DFT results

Calculations on BaFeSb2O6 [R3] with AK13 yield a magnetization M of 0.40 μB/atom.